formula	space group	case	theory	result
cubic InCoO$_3$	Pm$\bar{3}$m	-	DFT-r2SCAN	density of states N(E) averaged over approximately E$_F$ ± 0.2 eV 0.274 states/eV per atom; maximum spin magnetic moment on a single atom 0.001 μ_B
cubic perovskite lead hafnate	-	input space group Pmmm, No. 47	PBE+rVV10L	energy difference ΔE with respect to the Pm$\bar{3}$m phase 0.00 meV per atom
tetragonal ReMoO$_6$	P4mm	at the lattice parameters of WMoO$_6$	DFT-PBEsol	density of states N(E) averaged over approximately E$_F$ ± 0.2 eV 0.196 states/eV per atom; VRH shear modulus G 79.99 GPa; VRH-averaged elastic modulus E 197.8 GPa; elastic modulus C$_{11}$ 332.7 GPa; elastic modulus C$_{12}$ 198.1 GPa; elastic modulus C$_{13}$ 80.13 GPa
WPt	P4/mmm	-4.5% uniaxial strain along [110]	DFT-PBE	mean atomic volume 15.4 Å³ per atom